DFT results

At the hybrid DFT (HSE06) level, the SrAu<sub>2</sub>SnS<sub>4</sub>(010) surface (space group I222) (7.6 Å film) shows an E<sub>vac</sub> − E<sub>VBM</sub> of 6.32 eV.
According to r2SCAN+D3(BJ), a freestanding sheet of ZrSeTe (space group P2<sub>1</sub>/m) (2 layers) has an E<sub>vac</sub> − E<sub>VBM</sub> of 5.11 eV.
According to TASK, a freestanding sheet of tetragonal antiperovskite Li<sub>2</sub>HOCl (2 layers) (remark: doubtful) has an E<sub>vac</sub> − E<sub>VBM</sub> of 9.23 eV.
At the hybrid DFT (HSE06) level, the (110) surface of InAlAsSb (space group Pmn21) (3.7 Å film) shows an E<sub>vac</sub> − E<sub>VBM</sub> of 5.62 eV.
According to hybrid DFT (HSE06), the (100) surface of HgZn4S3Se2 (space group Imm2) (7.9 Å film) has an E<sub>vac</sub> − E<sub>VBM</sub> of 6.31 eV.
At the r2SCAN+rVV10 level, a freestanding sheet of Pt<sub>2</sub>Se<sub>3</sub>Te (space group C2/m) (2 layers) shows an E<sub>vac</sub> − E<sub>VBM</sub> of 4.93 eV.
At the DFT (LDA) level, the Ag<sub>2</sub>SiSe<sub>3</sub>(100) surface (space group Cmc2<sub>1</sub>) (18.0 Å film) shows an E<sub>vac</sub> − E<sub>VBM</sub> of 5.54 eV.
According to DFT (r2SCAN), the In<sub>3</sub>Ga<sub>2</sub>P<sub>5</sub>(100) surface (space group C2) (18.0 Å film) has an E<sub>vac</sub> − E<sub>VBM</sub> of 4.78 eV.
According to DFT-PBEsol, the In<sub>5</sub>P<sub>3</sub>Sb<sub>2</sub>(100) surface (space group C2) (19.4 Å film) has an E<sub>vac</sub> − E<sub>VBM</sub> of 4.40 eV.
According to DFT (r2SCAN), the (100) surface of MgSO4 (space group I-4) (13.1 Å film) has an E<sub>vac</sub> − E<sub>VBM</sub> of 8.60 eV.
According to DFT-PBEsol, the (010) surface of AgTl2CrCl6 (space group C2/m) (10.3 Å film) has an E<sub>vac</sub> − E<sub>VBM</sub> of 6.09 eV.
At the HISS level, the (100) surface of In3N2P (space group Imm2) (5.6 Å film) shows an E<sub>vac</sub> − E<sub>VBM</sub> of 5.87 eV.
At the DFT-PBEsol level, the In<sub>3</sub>GaP<sub>2</sub>Sb<sub>2</sub>(11-20) surface (space group R3m) (8.6 Å film) shows an E<sub>vac</sub> − E<sub>VBM</sub> of 4.90 eV.
According to HSE06+D3, a freestanding sheet of InAlCl<sub>6</sub> (space group C2) (1 layer) has an E<sub>vac</sub> − E<sub>VBM</sub> of 8.94 eV.
At the HSEsol level, a freestanding sheet of Mn<sub>2</sub>GeI<sub>6</sub> shows an E<sub>vac</sub> − E<sub>VBM</sub> of 6.61 eV.
At the vdW-DF2 level, a freestanding sheet of WMoS<sub>2</sub>Se<sub>2</sub> (remark: doubtful) shows an E<sub>vac</sub> − E<sub>VBM</sub> of 6.23 eV.
At the r2SCAN+D3(BJ) level, the Sr<sub>2</sub>AgO<sub>2</sub>Br(11-20) surface (space group R-3m) (4.0 Å film) shows an E<sub>vac</sub> − E<sub>VBM</sub> of 4.07 eV.
At the N12 level, the Cs<sub>2</sub>AgVS<sub>4</sub>(010) surface (space group Fddd) (17.4 Å film) shows an E<sub>vac</sub> − E<sub>VBM</sub> of 4.27 eV.
At the hybrid DFT (HSE06) level, the LiAuH<sub>2</sub>(11-20) surface (space group R-3m) (11.0 Å film) shows an E<sub>vac</sub> − E<sub>VBM</sub> of 5.21 eV.
At the DFT (r2SCAN) level, the Rb<sub>2</sub>VCl<sub>4</sub>Br<sub>2</sub>(101) surface (space group I4/mmm) (11.5 Å film) shows an E<sub>vac</sub> − E<sub>VBM</sub> of 6.10 eV.
According to HSE06+D3, a freestanding sheet of RhTeBr (space group C2/m) (1 layer) has an E<sub>vac</sub> − E<sub>VBM</sub> of 6.29 eV.
At the DFT-PBEsol level, the (11-20) surface of CaCu2S2 (space group P-3m1) (11.5 Å film) shows an E<sub>vac</sub> − E<sub>VBM</sub> of 3.98 eV.
At the vdW-DF2 level, the orthorhombic AIS(100) surface (10.5 Å film) shows an E<sub>vac</sub> − E<sub>VBM</sub> of 6.03 eV.
According to DFT (r2SCAN), the Ag<sub>2</sub>CdSiS<sub>3</sub>Se(010) surface (space group Cm) (11.7 Å film) has an E<sub>vac</sub> − E<sub>VBM</sub> of 6.12 eV.